Computed values

Calculations on Rb3NpPu2Se6 in C2/m, No. 12 with r²SCAN+rVV10 yield a mean Bader charge (Rb) of 0.79 e, a mean Bader charge (Np) of 1.81 e, a mean Bader charge (Pu) of 1.74 e and a mean Bader charge (Se) of -1.27 e.
Calculations on Mg4Pd15Cu in P4/mmm, No. 123 with DFT-r2SCAN yield a mean Bader charge (Mg) of 1.62 e, a mean Bader charge (Pd) of -0.45 e and a mean Bader charge (Cu) of 0.32 e.
Calculations on Ta2Nb3B6 in Cmmm, No. 65 with DFT-r2SCAN yield a mean Bader charge (Ta) of 1.14 e, a mean Bader charge (Nb) of 1.21 e and a mean Bader charge (B) of -0.99 e.
With DFT-r2SCAN, we obtain for cadmium borohydride in P4_2nm, No. 102 a mean Bader charge (Cd) of 1.16 e, a mean Bader charge (B) of 1.76 e and a mean Bader charge (H) of -0.59 e.
Calculations on ScCu2In in P6_3/mmc, No. 194 with DFT-r2SCAN yield a mean Bader charge (Sc) of 1.57 e, a mean Bader charge (Cu) of -0.72 e and a mean Bader charge (In) of -0.12 e.
With DFT-r2SCAN, we obtain for B3 zinc oxide a mean Bader charge (Zn) of 1.28 e and a mean Bader charge (O) of -1.28 e.
With r²SCAN+rVV10, we obtain for KCd3Cl7·4H2O in P2_1/m, No. 11 a mean Bader charge (K) of 0.88 e, a mean Bader charge (Cd) of 1.24 e, a mean Bader charge (O) of -1.24 e, a mean Bader charge (H) of 0.62 e and a mean Bader charge (Cl) of -0.66 e.
With DFT-r2SCAN, we obtain for CaPtSi3 in I4mm a mean Bader charge (Ca) of 1.42 e, a mean Bader charge (Pt) of -2.11 e and a mean Bader charge (Si) of 0.23 e.